DFT results

a mean-field microkinetic model on optB88-vdW//rev-vdW-DF2 (worse than guessing on published processes) gives thermal ALD of PtSi on Si-terminated PtSi(011) (axes b < a < c) from Pt(MeCp)(CH3)3, then SiHCl3, then H2 (doses: 10 Pa for 2 s then 100 Pa for 10 s then 100 Pa for 10 s, with 5 s purges) (remark: this model missed its lab check; growth from the precursor alone may be false; the model has no sink for the precursor's carbon, so any that stays limits growth; saturation is unsure, as dense layers rebuild the surface; unlimited, CVD-like growth from an endless supply of gas, off the film's composition, with solid C favoured; not yet steady) a net GPC (Pt, 400 °C) of 0.42 atoms/nm² and a net GPC (Si, 400 °C) of 0.061 atoms/nm².